Calculated properties

r2SCAN predicts that a Zr-for-Nb substitution (ZrNb) in A15 Nb3Sn [Pm-3n, #223] (4.17% Zr doping) (remark: doubtful: the average over energy may be far from the value at the Fermi level itself, and can even change the other way) has a near-Fermi-level density of states (DOS, window half-width ≈ 0.4 eV) of 1.102 states/eV per atom.
r2SCAN+D4 gives cubic ZnSb2 [Pa-3, #205] a near-Fermi-level density of states (DOS, window half-width ≈ 0.4 eV) of 0.504 states/eV per atom.
PBEsol predicts that monoclinic ordered NbAs0.25P0.75 [C2, #5] has a near-Fermi-level density of states (DOS, window half-width ≈ 0.4 eV) of 0.256 states/eV per atom and a mixing energy relative to NbP and NbAs in the I41md structure of 10.92 meV per atom.
PBEsol gives a neutral vacancy on the Zr sublattice (VZr) in tetragonal ordered Hf0.5Zr0.5N [P4/mmm, #123] (+1% biaxial strain in the (001) plane, 32-atom supercell) a near-Fermi-level density of states (DOS, window half-width ≈ 0.4 eV) of 0.310 states/eV per atom.
PBE predicts that orthorhombic Co2NiPt2CuAl6 [Pmm2, #25] has a near-Fermi-level density of states (DOS, window half-width ≈ 0.4 eV) of 0.364 states/eV per atom, a spin polarization around the Fermi energy of 10.64 % and a max. atomic spin moment m_s of 0.606 μB.
PBEsol predicts that hexagonal MnSb has a near-Fermi-level density of states (DOS, window half-width ≈ 0.4 eV) of 0.684 states/eV per atom, a spin polarization around the Fermi energy of -17.00 % and a max. atomic spin moment m_s of 3.183 μB. Experiment gives MnSb (P63/mmc) an ordered moment of 3.3 μB (NiAs type, powder, for Mn, 293 K, magnetic form factor extrapolated to zero scattering vector, neutron diffraction).
r2SCAN predicts that a Ru-for-Ti substitution (RuTi) in orthorhombic TiNbO4 [Pmma, #51] (1 out of 4) has a near-Fermi-level density of states (DOS, window half-width ≈ 0.4 eV) of 0.178 states/eV per atom.
LDA predicts that trigonal ZrTiTaN3 [P3m1, #156] has a near-Fermi-level density of states (DOS, window half-width ≈ 0.4 eV) of 0.384 states/eV per atom.
WC gives cubic TiCo2Be [Fm-3m, #225] a near-Fermi-level density of states (DOS, window half-width ≈ 0.4 eV) of 0.328 states/eV per atom.
PBEsol gives rhombohedral MoCoNiSi3 [R3m, #160] (remark: doubtful: the average over energy may be far from the value at the Fermi level itself, and can even change the other way) a near-Fermi-level density of states (DOS, window half-width ≈ 0.4 eV) of 0.526 states/eV per atom.
PBE gives a Ni-for-Ir substitution (NiIr) in cubic Laves phase SrIr2 (1 out of 16) a near-Fermi-level density of states (DOS, window half-width ≈ 0.4 eV) of 0.966 states/eV per atom.
LDA gives Nb substituting for W (next to 1 As, 5 I and 2 W) in WAsI [Pm] (25% Nb) a near-Fermi-level density of states (DOS, window half-width ≈ 0.4 eV) of 0.461 states/eV per atom.